First-principles data

When the reaction [C2H2N3]* + Hf(NMe2)4 → NMe2* + [C2H2N3]Hf(NMe2)3 (Hf(NMe2)4 = tetrakis(dimethylamido)hafnium) at a full inhibitor layer of 1,2,4-triazole (bound by triazole + NH2* → C2H2N3* + NH3; 3.4 per nm²) on a-Si3N4 with an areal density of 4.3 per nm² for NH2 and 4.3 per nm² for NH (A = 1.16 nm² per cell) is calculated with rev-vdW-DF2//r2SCAN+rVV10 (remark: not checked against measurements; its edge-sharing tetrahedra may be unusually reactive; one patch of a glass that a learned potential made; the slab has a lower form), the apparent barrier (transition state vs. separated reactants) is 0.81 eV, the activation energy from the adsorbed state is 1.82 eV, the reaction energy from the separated reactants to the adsorbed products is -1.69 eV and the ΔE_rxn (separated reactants → separated products) is -0.86 eV.